Crystal  Symmetry  Case  Theory  Remark  Result
two-atom system of uncharged F and Zn in free space  -  lowest-energy electronic solution found, head-on encounter, energy as E_CM  scalar-relativistic Hartree-Fock  not checked against measurements  distance of closest approach (at 1 eV) 1.412 Å; distance of closest approach (at 3 eV) 1.345 Å; distance of closest approach (at 10 eV) 1.211 Å; distance of closest approach (at 30 eV) 1.040 Å; distance of closest approach (at 100 eV) 0.811 Å; distance of closest approach (at 300 eV) 0.593 Å
CHCCH* on Si-terminated IrSi(011) (setting with b < a < c)  -  -  rev-vdW-DF2  this method missed its lab check  formation energy (against CH4(g) and H2(g)) 4.09 eV
surface reaction AlH2F_ads → AlH2_ads + F_ads on IrAl(110), Al/Ir termination  -  -  optB88-vdW//rev-vdW-DF2  the same calculation in rev-vdW-DF2 missed its lab check; a bond is so stretched that an adsorbate may be little more than its pieces; the saddle has no imaginary mode on a rigid slab  activation barrier from the adsorbed reactant 1.40 eV
the gas-phase dissociation ScCl2(NCO) → ScCl(NCO) + Cl  -  -  CCSD(T)//ωB97X-D3(BJ)  not checked against measurements  bond dissociation energy at 0 K 5.53 eV
amorphous Si28B24N54C8H10 cell representing SiBCN with 8 at.% H  -  reaction Si-N + H2O → Si-OH + H-N of one molecule with one Si-N bond, at one 1.72 Å bond taken as typical, where the attacked silicon bonds to 3 N and 1 C and the departing nitrogen to 1 B and 2 Si, making angles of 108° and 117° with the bond  r2SCAN+rVV10  barely checked against measurements; the glass is a bond-switching model; other bonds change too; this glass's gap and easiest reactions may be those of defects; probably about 0.2 eV too low, to judge by coupled cluster on molecules; includes the molecule's move from another atom, where it may react more easily; the attacked bond doesn't fully break  activation barrier (from the molecule's lowest state beside the bond) 1.36 eV
ZnSe  -  Ru interstitial  HSE06  a lower state may be missing; this method missed its lab check on levels  zero phonon line (electron capture at charge +2) 1.55 eV; relaxation energy (electron capture at charge +2) 0.47 eV; mean phonon energy (electron capture at charge +2) 20 meV; lower bound on the Huang Rhys factor (electron capture at charge +2) 23.5; classical barrier to nonradiative capture (electron capture at charge +2) 0.63 eV; emission peak if radiative (electron capture at charge +2) 1.08 eV
substitutional N at the Ta site 0.8 Å below the Si-terminated TaSi2(10-12) surface  -  optimized geometry has N off its nominal site  rev-vdW-DF2  this method missed its lab check on pure metals; a host atom moved far off its site; metastable, as a structure with a displaced host atom lies lower  substitution energy (N taken from gaseous NH3 minus 3/2 H2, Ta returned to solid Ta) 2.94 eV; segregation energy (from the like site 4.2 Å deep, negative if this site is favored) -1.83 eV
Ca-Si co-doped h-BN-like AlN (8.33% Ca, 8.33% Si of cation sites), constrained to be planar  -  in-plane lattice fixed to that of wurtzite (0001) at -1% biaxial strain, one Al40Ca4Si4N48 special quasirandom structure  PBEsol  the same calculation in HSE06 missed its lab check  calculated band gap (counting any defect levels) 3.0 eV
MoP  No. 187  freestanding 1.12 nm (10-10) film, 8 atomic layers thick, inequivalent surfaces, P termination on top, current in the [1-210] direction at 300 K  PBEsol + non-self-consistent spin-orbit coupling on rescaled r2SCAN geometries  not checked against measurements  ballistic conductance per width (Fermi level shifted by -0.2 eV) 8.11 G₀/nm; ballistic conductance per width (Fermi level shifted by -0.1 eV) 7.95 G₀/nm; ballistic conductance per width (Fermi level shifted by +0.1 eV) 7.56 G₀/nm; ballistic conductance per width (Fermi level shifted by +0.2 eV) 7.07 G₀/nm
BBr3 adsorbed on W(110)  -  -  rev-vdW-DF2  this method missed its lab check on binding energies; some starts fell apart, so it may be short-lived  harmonic free energy of adsorption at 10 Pa (200 °C) 0.47 eV; harmonic free energy of adsorption at 10 Pa (300 °C) 0.72 eV; harmonic free energy of adsorption at 10 Pa (400 °C) 0.96 eV
nitrogen substituting for oxygen in amorphous InGaZnO4  -  original O-site coordination: Ga, Zn and In at 1.81, 2.00 and 2.10 Å, respectively  HSE06  a learned potential made the glass; not checked against measurements, and a related check on crystals missed; a single hole may be bound too weakly; one site in one model  transition level below conduction band (+1/0) 0.66 eV; transition level below conduction band (0/-1) 0.75 eV; transition level above valence band (+1/0) 1.69 eV; transition level above valence band (0/-1) 1.60 eV
clean Si(001)-(2×1) surface with rebonded SB step edges  -  reaction GeH4(g) → GeH3* + H* (dissociative adsorption) at two neighbouring rebonded atoms at a step's foot (bare Si and bare Si), 4.73 nm² surface cell  RPBE//r2SCAN+rVV10  not checked against measurements; other bonds change too; the steps were kept buckled, though a level form with spins is lower in some methods  adsorption energy before reaction (negative if bound) -0.02 eV
amorphous phase of In-Ga-Zn-O with 1:1:2 cation stoichiometry  -  O atom (bonded to 2 Ga and 1 Zn; 2.75 Å from the defect) at interstitial H (charge -1; as H on metal; nearest metals Ga at 1.6 Å, Zn at 2.1 Å, Ga at 2.6 Å, Zn at 2.7 Å and Ga at 3.1 Å)  HSE06 on r2SCAN geometries  such values missed their lab check; a learned potential made the glass; usually not the lowest form at this charge  quadrupole coupling C_Q of ¹⁷O 5.27 MHz
wurtzite AlN  P63mc  Al on N's site, charge -1, spin 1/2, about Cs symmetry, nucleus: Al with 3 N at 1.87 to 1.91 Å and 1 Al at 2.27 Å, 2.27 Å from the atom with the most spin, mean of 2 alike  DD-PBE0 on HSE06 geometries  the isotropic part lacks core polarization  isotropic ²⁷Al hyperfine coupling a 222 MHz; axial ²⁷Al hyperfine coupling b (A∥ = a + 2b) 22.2 MHz
reaction of [Hf(OH)6]²⁻ with C2H5NO2 in water to give [Hf(C2H4NO2)(OH)5]²⁻ and H2O  -  ligand, in any protonation state: glycinate  r2SCAN-D4/SMD//B3LYP-D4 with 12 explicit outer waters  not checked against measurements, and ωB97M-V/SMD's mean absolute error on binding constants is 1.8 log units; a structure keeps a stray imaginary mode  log10 of the equilibrium constant at 25 °C 2.8
the gas-phase dissociation InH2(OH2)⁻ (in loosely held pieces) → InH2⁻ + H2O  -  -  ωB97M-V//ωB97X-D3(BJ)  not checked against measurements  dissociation energy at 0 K 0.51 eV